* Zr(TeO3)2 (P21): r²SCAN formation energy -1.95 eV atom⁻¹
* K4ZnBeO4 (I222): r²SCAN formation energy -1.70 eV atom⁻¹
* magnesium chlorite (Mg(ClO2)2) (P-1): r2SCAN+rVV10 formation energy -0.77 eV atom⁻¹
* K2HgO2 (I4/mmm): r²SCAN formation energy -1.20 eV atom⁻¹
* Zr3CoIr2Sn3 (P-62m): r²SCAN formation energy -0.70 eV atom⁻¹
* Ba2MgSi (P4/nmm): r²SCAN formation energy -0.31 eV atom⁻¹
* Tc6RuRh (P3m1): r²SCAN formation energy -0.06 eV atom⁻¹
* Cs2PbO3 (Cmcm): HSE06 formation energy -1.14 eV atom⁻¹
* silver hexachloroplatinate (Ag2PtCl6) (P-31m): r2SCAN+rVV10 formation energy -0.68 eV atom⁻¹ [lab value: Ag2PtCl6 (Fm-3m): formation enthalpy = -527 kJ/mol (single crystal, 298 K)]
* Mg2AuGa3 (Cmcm): r²SCAN formation energy -0.19 eV atom⁻¹
* U2Hf (P6/mmm): r²SCAN formation energy 0.08 eV atom⁻¹
* KCO2(NO3) (P1): r²SCAN formation energy -1.15 eV atom⁻¹
* PbBe2N2 (I4/mcm): r²SCAN formation energy -0.47 eV atom⁻¹
* BaMg4P (Cmcm): r²SCAN formation energy -0.40 eV atom⁻¹
* LiRh6P4 (P-6m2): r²SCAN formation energy -0.82 eV atom⁻¹
* hafnium disulfide (HfS2) (Pca21): r2SCAN+rVV10 formation energy -1.69 eV atom⁻¹